Calculated properties

Calculations on a (11-20) film of CoAg (about 8 Å thick ({110} on the underlying cubic axes), with Pd for the outermost Ag) with LDA yield an electronic DOS in a window of about ±0.2 eV centered on the Fermi energy of 1.254 states/eV per atom, a spin polarisation of the electronic states near the Fermi level of -78.17 % and a highest spin magnetic moment among all atomic sites of 1.905 Bohr magnetons.

Calculations on the (100) titanium monosilicide surface (space group Cmmm, orthorhombic) (3.6-Å-thick slab) with PBEsol (remark: doubtful) yield an electronic DOS in a window of about ±0.2 eV centered on the Fermi energy of 0.859 states/eV per atom.

Calculations on an isolated sheet of MgNSe<sub>3</sub> (space group R-3, rhombohedral) (2 monolayers) with PBEsol+D3(BJ) yield an electronic DOS in a window of about ±0.2 eV centered on the Fermi energy of 0.191 states/eV per atom.

With r²SCAN, we obtain for the (110) surface of NiSi2 (space group Fm-3m) (15.2 Å film) an electronic DOS in a window of about ±0.2 eV centered on the Fermi energy of 0.240 states/eV per atom.